First-principles data

formula  symmetry  theory  V/N [Å^3/atom]
trigonal ordered InP0.5Sb0.5  P3m1  PET-OMAD-S (machine-learned potential)  30
tetragonal Cs2RbMnF5  P4/mbm  PBE+U  24